First-principles data

At the r2SCAN+U level, FeZn2TeO6 [P1, no. 1] shows a ⟨μ_spin(Fe)⟩ including induced moments of 4 Bohr magnetons. According to r2SCAN meta-GGA, AlFe2Si [Fm-3m, no. 225] has a ⟨μ_spin(Fe)⟩ including induced moments of 0.17 Bohr magnetons. According to r2SCAN meta-GGA, NiNd2BaO5 [Immm, no. 71] has a ⟨μ_spin(Ni)⟩ including induced moments of 1.91 Bohr magnetons. According to r2SCAN+U, Co2Ca3O7 [Cmc21, no. 36] has a ⟨μ_spin(Co)⟩ including induced moments of 1 Bohr magnetons. At the r2SCAN+U+rVV10 level, CrNa5Cl8 [Cmmm, no. 65] shows a ⟨μ_spin(Cr)⟩ including induced moments of 3 Bohr magnetons. According to r2SCAN meta-GGA, TcAg2F8 [C2/m, no. 12] has a ⟨μ_spin(Ag)⟩ including induced moments of 0.60 Bohr magnetons and a ⟨μ_spin(Tc)⟩ including induced moments of 2.19 Bohr magnetons. At the r2SCAN+U+rVV10 level, Mn2PtBr8 [C2/m] shows a ⟨μ_spin(Mn)⟩ including induced moments of 5 Bohr magnetons. According to r2SCAN meta-GGA, BaSr3Ni [Pm-3m] has a ⟨μ_spin(Ni)⟩ including induced moments of 0.37 Bohr magnetons. At the r2SCAN+U level, Co2EuSi2 [I4/mmm, no. 139] shows a ⟨μ_spin(Eu)⟩ including induced moments of 7.11 Bohr magnetons. According to r2SCAN meta-GGA, Lu5Tc2O12 [C2/m] has a ⟨μ_spin(Tc)⟩ including induced moments of 1.38 Bohr magnetons. According to r2SCAN+U+rVV10, FeTlBr4 [Pnna, no. 52] has a ⟨μ_spin(Fe)⟩ including induced moments of 5 Bohr magnetons. At the r2SCAN meta-GGA level, RuCdRa2O6 [Fm-3m, no. 225] (remark: With all its spins parallel, the crystal lies 3.7 meV per spin above this order in r2SCAN, which is far more than in the model. So its spins don't follow the model, and none of these values can be relied on) shows a ⟨μ_spin(Ru)⟩ including induced moments of 1.93 Bohr magnetons. According to r2SCAN+U, ZnMnP2O7 [P-1] has a ⟨μ_spin(Mn)⟩ including induced moments of 5 Bohr magnetons. According to r2SCAN meta-GGA, RuK2Rb2O4 [C2/m, no. 12] has a ⟨μ_spin(Ru)⟩ including induced moments of 2 Bohr magnetons. At the r2SCAN meta-GGA level, MnBi2GeS6 [R3, no. 146] shows a ⟨μ_spin(Mn)⟩ including induced moments of 4.86 Bohr magnetons. At the r2SCAN+U level, LiCoPaO4 [Imma] shows a ⟨μ_spin(Co)⟩ including induced moments of 3 Bohr magnetons. At the r2SCAN meta-GGA level, iron diantimonide [Pnnm, no. 58] shows a ⟨μ_spin(Fe)⟩ including induced moments of 1.52 Bohr magnetons. At the r2SCAN+U level, rhombohedral La2NiMnO6 [R-3] shows a ⟨μ_spin(Ni)⟩ including induced moments of 2 Bohr magnetons and a ⟨μ_spin(Mn)⟩ including induced moments of 3 Bohr magnetons. At the r2SCAN meta-GGA level, Hf3FeC [Cmcm] shows a ⟨μ_spin(Fe)⟩ including induced moments of 1.89 Bohr magnetons. According to r2SCAN meta-GGA, BaCaGdSbO6 [C2/c] has a ⟨μ_spin(Gd)⟩ including induced moments of 7 Bohr magnetons. At the r2SCAN meta-GGA level, Al4Ni3Co [P4/mmm, no. 123] shows a ⟨μ_spin(Co)⟩ including induced moments of 0.58 Bohr magnetons. At the r2SCAN meta-GGA level, Ti3NiS6 [P-31c, no. 163] shows a ⟨μ_spin(Ni)⟩ including induced moments of 0.73 Bohr magnetons. According to r2SCAN meta-GGA, Pt4Pd5Rh [C2/m, no. 12] has a ⟨μ_spin(Rh)⟩ including induced moments of 1.2 Bohr magnetons. At the r2SCAN+U level, CoSrAs2O7 [P21/c, no. 14] shows a ⟨μ_spin(Co)⟩ including induced moments of 3 Bohr magnetons.